GFN1-xTB (tight binding) gives GeC (P3m1) (under biaxial strain of -4.5% in the (0001) plane, other dimensions fixed) an energy difference ΔE with respect to the unstrained lattice of 71.88 meV atom⁻¹ and an average in-plane stress (tensile positive) of -22.78 GPa.